At the r²SCAN level, an As-for-Ge substitution (AsGe) (next to 3 Ge and 1 Si) in ordered Ge$_{0.75}$Si$_{0.25}$ (space group P2/m) (1 in 24) shows a lattice constant a of 6.522 Å, a lattice constant b of 3.953 Å, a lattice constant c of 6.865 Å, a mean distance from the doped site to its 4 nearest neighbours of 2.473 Å and a change in volume per atom of 0.391 %.
At the GGA-PBE level, Ti$_3$Mo$_3$Al$_2$C$_4$ (space group P3m1) shows a lattice constant a of 3.039 Å and a lattice constant c of 18.69 Å.
According to GGA-PBE, the (010) ordered ZnS$_{0.75}$Se$_{0.25}$ surface (space group Cm) (7.8 Å film) has an electron affinity of 3.74 eV.
According to PBE+D3(BJ), BiSbI$_6$ (space group R3) (remark: without LO-TO splitting) has a highest zone-center phonon frequency of 156 cm-1.